Ba₂SrSeO₆ (space group Fm3̄m, No. 225), mobile electrons; r2SCAN + spin-orbit coupling; S (900 K, doping 1e+18 cm⁻³) -626 μV/K; S (900 K, doping 1e+19 cm⁻³) -430 μV/K; S (900 K, doping 1e+20 cm⁻³) -252 μV/K; S (900 K, doping 1e+21 cm⁻³) -122 μV/K
LiMg₂Tl (space group Fm3̄m, No. 225), mobile electrons; HSE06 + spin-orbit coupling; S (900 K, doping 1e+18 cm⁻³) -16 μV/K; S (900 K, doping 1e+19 cm⁻³) -16 μV/K; S (900 K, doping 1e+20 cm⁻³) -17 μV/K; S (900 K, doping 1e+21 cm⁻³) -24 μV/K
SrAl₄O₇ (space group Pmn2₁, No. 31), mobile electrons; HSE06 + spin-orbit coupling; S (900 K, doping 1e+18 cm⁻³) -528 μV/K; S (900 K, doping 1e+19 cm⁻³) -331 μV/K; S (900 K, doping 1e+20 cm⁻³) -151 μV/K
Sr₂ZnAsP (space group Cmc2₁, No. 36), valence-band holes; r2SCAN + spin-orbit coupling; S (900 K, doping 1e+18 cm⁻³) 605 μV/K; S (900 K, doping 1e+19 cm⁻³) 414 μV/K; S (900 K, doping 1e+20 cm⁻³) 234 μV/K; S (900 K, doping 1e+21 cm⁻³) 103 μV/K